Computed values

| Formula | Symmetry | System | Functional | Remark | Volume per atom [Å^3/atom] |
|---|---|---|---|---|---|
| HfSnGe₂O₈ | Imm2, No. 44 | - | PBEsol | - | 11 |
| Cu3Rh | Immm | - | PBEsol | - | 12 |
| Ta₅Ru | C2/m, No. 12 | - | HSE12s | - | 17 |
| ZnCd₂Se₃ | P3m1, No. 156 | - | LDA | - | 26 |
| SrMg₂P₂ | P-3m1, No. 164 | - | N12-SX | - | 23 |
| Y₂Au₂Te | P-6m2, No. 187 | - | r2SCAN | - | 27 |
| VSTe | R-3m, No. 166 | - | HSE06+D3(BJ) | - | 21 |
| Ba4ZnCd | P2/m | - | WC | doubtful: it relaxed to a cell whose proportions differ from the given one's by over 8% | 38 |
| AgAsN₂ | I-42d, No. 122 | - | HSE06 | - | 13 |
| NaLiO2 | P-6m2 | - | r2SCAN | - | 11 |
| LaPtSi | I4₁md, No. 109 | -1% biaxial strain in the (001) plane | PET-OMat-S (machine-learned potential) | - | 22 |
| MAX-phase Ti₂AlN | - | +0.5% biaxial strain in the (0001) plane | r2SCAN | - | 13 |